formula	symmetry	case	theory	remark	result
SiHI2/Si-terminated NiSi2(111) with an Ni precoverage of 15.6 nm⁻²	-	supercell area of 1.15 nm²	RPBE//rev-vdW-DF2	the same calculation in rev-vdW-DF2 missed its lab check on clean surfaces	formation energy w.r.t. HI(g) + SiH4(g) + H2(g) -2.71 eV; adsorption energy penalty vs. the clean surface (positive = weaker binding) -1.18 eV
clean Si(100)-p(2×2) surface with buckled dimers	-	etch step CF3I(g) → CF3 (on 1 Si) + I (on 1 Si) (CF3I breaking its C-I bond), cell area 1.18 nm²	r2SCAN+rVV10	-	μ⊥(TS) − μ⊥(initial surface) per cell, positive toward the vacuum 0.01 e Å; q_Hirshfeld(reacting Si, TS) 0.04 e; q_Hirshfeld(reacting C, TS) 0.22 e; q_Hirshfeld(reacting I, TS) 0.06 e; shift in the cell's outward dipole moment in the adsorbed-product state, referenced to the surface before the step -0.17 e Å
WC	P-6m2	vacancy-assisted Zr migration, substitutional on the W site, paired with V_W	PBEsol on r2SCAN geometries	not checked against measurements; activation energies built on it missed their lab check	migration energy in the (001) plane 3.98 eV; upper bound on the barrier to 3D long-range migration, Em 3.98 eV; highest saddle-point energy for solute jumps, relative to the most stable solute–vacancy pair 2.02 eV
In2O3	Ia-3	bixbyite-type structure, in tension along [111], other stresses relaxed	DFT (r2SCAN)	-	σ_true (tension, ε = 13.3%) 14.8 GPa; σ_true (tension, ε = 15%) 14.6 GPa; σ_true (tension, ε = 17.5%) 13.5 GPa
amorphous In-Ga-O with In:Ga = 1:2	-	In atom (bonded to 5 O; 2.50 Å from the defect) at interstitial H (charge -1; as H on metal; nearest metals Ga at 1.6 Å, In at 2.5 Å, Ga at 2.7 Å, Ga at 2.8 Å and In at 3.5 Å)	DFT (r2SCAN)	not checked against measurements; a learned potential made the glass; usually not the lowest form at this charge; includes a lasting rearrangement of the glass; without the cell's charged background, about 0.2 eV higher per unit of positive charge; with the core hole its sign may differ	ΔEB(In 1s, initial state) with respect to the pristine-film In average -0.31 eV; initial-state chemical shift of the In 1s XPS binding energy from the same atom's defect-free value 0.14 eV
reduced-density amorphous InGaZnO4 (ρ = 4.75 g cm⁻³)	-	nearest metal to an H on metal at an O vacancy holding one H (charge -1; with two electrons trapped on metals)	DFT (r2SCAN)	such values missed their lab check; a learned potential made the glass; most sites may ionize in a larger cell; some sites include a lasting rearrangement of the glass; most sites are probably less stable than at charge +1	average absolute value of e²qQ/h (C_Q) for ⁷¹Ga at 17 such sites occupied by gallium 16.9 MHz; minimum absolute ⁷¹Ga quadrupolar coupling constant C_Q among 17 sites where that atom is Ga 7.6 MHz; upper end of the range of unsigned ⁷¹Ga quadrupole couplings C_Q at 17 such gallium sites 30.3 MHz; 1σ scatter in the magnitude of C_Q(⁷¹Ga) over 17 sites occupied by Ga 7.0 MHz
wurtzite AlN alloyed with Sr and Si at 8.33% and 8.33% of the cation sites, respectively	-	zero pressure, single Al40Sr4Si4N48 SQS realization, uniform (no nucleation or domain walls) switching through the layered hexagonal structure	DFT (LDA)	not checked against measurements	polarization reversal barrier 269.9 meV per formula unit; end-point energy difference of the switching path (final minus initial) at fixed dopant arrangement 1.4 meV per formula unit; half of the polarisation reversal 2P_s along the c-axis 132.5 μC/cm²
MoO2Cl/Si-terminated Mo3Si(110) with an O precoverage of 11.8 nm⁻²	-	supercell area of 1.35 nm²	rev-vdW-DF2	this method missed its lab check on clean surfaces; the surface itself rearranges; the layer rearranges into a higher form than its reference, and a lower one may exist; the layer has a lower arrangement that the search missed	adsorption energy (negative values indicate binding) -3.79 eV
wurtzite AlN	P63mc	Hf on Al's site next to a vacancy of N, net spin 1 μB at charge -1 and 0 μB at charge -2	hybrid DFT (HSE06)	-	(1−/2−) defect level above the top of the valence band 4.83 eV; (1−/2−) defect level below the bottom of the conduction band 0.77 eV
amorphous Ga-Zn oxide (Ga:Zn = 2:1)	-	Zn atom (bonded to 4 O and 1 H; to 5 O without the defect; 1.92 Å from the defect) at an O vacancy holding two H (charge +2; as one H on metal and a hydroxyl; the missing O was bonded to 2 Ga and 1 Zn; nearest metals Ga at 1.7 Å, Zn at 2.0 Å, Ga at 2.5 Å, Zn at 2.9 Å and Ga at 3.1 Å)	DFT (r2SCAN)	not checked against measurements; a learned potential made the glass; includes a lasting rearrangement of the glass; without the cell's charged background, about 0.2 eV higher per unit of positive charge; with the core hole its sign may differ	ΔEB(Zn 1s, initial state) with respect to the pristine-film Zn average 0.50 eV; initial-state chemical shift of the Zn 1s XPS binding energy from the same atom's defect-free value 0.31 eV
Ni2Si	Pnma	Pt dopant on a Ni site (PtNi), lowest of the nonequivalent sites, elemental-reference or zero-vacancy-energy bounds for the rich limits, equilibrium with other compounds disregarded	PBEsol on r2SCAN geometries	not checked against measurements	solution energy of Pt under Ni-rich conditions, relative to bulk Pt 0.18 eV; solution energy of Pt under Si-rich conditions, relative to bulk Pt -0.75 eV
Si0.5Ge0.5(001)-(2×1) at the Si in-plane lattice parameter (ε = −2.0%), otherwise clean	-	reaction BCl* → B* + Cl* (decomposition of an adsorbed fragment; the group's Cl moves to a surface Si atom that is two bonds from its site) bridging the two atoms of one dimer (Si and Si), 2.36 nm² supercell	rev-vdW-DF2//r2SCAN+rVV10	r2SCAN+rVV10 missed its lab check on barriers; may be too high, as neighbouring dimers tilt alike at a saddle; one random arrangement of the alloy	activation energy barrier (Ea) 0.94 eV; energy barrier of the reverse step 0.55 eV
amorphous SiO2 bearing 2.1 trimethylsiloxy groups and 2.1 OH groups per nm²	-	etch step (*O)3Si(OSi(CH3)3) + HCl(g) → (*O)3SiCl + Si(CH3)3(OH)(g) (HCl replacing OSi(CH3)3), four-coordinate Si site, Si-O = 1.59/1.61/1.65/1.65 Å in the initial state, 1.59 Å bond dissociates, 1.45 nm² periodic cell	r2SCAN+rVV10	one patch of a glass that a learned potential made; one site of one small amorphous model; the saddle covers only a later part of the step	Si-Cl distance at the transition state (a bond that the reaction forms) 2.14 Å; O-H distance at the transition state (a bond that the reaction forms) 0.97 Å; scissile Cl–H bond length in the transition structure 3.45 Å; scissile Si–O bond length in the transition structure 2.09 Å
the product complex of the gas-phase ligand exchange SiHCl3 + Ga(CH3)3 → SiHCl2CH3 + Ga(CH3)2Cl	-	singlet	PBE0-D3(BJ)//ωB97X-D3(BJ)	not checked against measurements	ΔH(298 K) relative to separated reactants -102.5 kJ mol⁻¹
amorphous In-Ga-O with In:Ga = 1:5	-	Ga atom (bonded to 5 O; 3.53 Å from the defect) at interstitial H (charge -1; as H on metal; nearest metals Ga at 1.9 Å, In at 1.9 Å, Ga at 3.0 Å, Ga at 3.2 Å and Ga at 3.5 Å)	LAK on r2SCAN geometries	such values missed their lab check; a learned potential made the glass; usually not the lowest form at this charge; the sign means little, as η is near 1	NQCC C_Q for Ga-71 -13.6 MHz
ScSi	Cmcm	interstitial O next to a vacancy of Sc, in a hole beside the vacant site	PBEsol + defect scattering theory	not checked against measurements; another form may be the real one	Tr(Δρ0)/(3c) (c → 0) 65.4 μΩ cm per at.%